DFT results

Calculations on SiHCl* dissociation into SiH* and Cl* on the Si-terminated C49-TiSi2(021) surface (a < c < b) with r2SCAN+rVV10//rev-vdW-DF2 (remark: not checked against measurements) yield a reaction energy (each species adsorbed separately) of -0.68 eV.
Calculations on interstitial H in amorphous In-Ga oxide (In:Ga = 1:2) (180-atom sample no. 6) with r2SCAN + transition-state theory (remark: a learned potential made the glass; not checked against measurements) yield a ratio of the proton's diffusivity to the deuteron's (at 100 °C) of 2.6, a ratio of the proton's diffusivity to the deuteron's (at 200 °C) of 1.9, a ratio of the proton's diffusivity to the deuteron's (at 300 °C) of 1.6 and a ratio of the proton's diffusivity to the deuteron's (at 400 °C) of 1.5.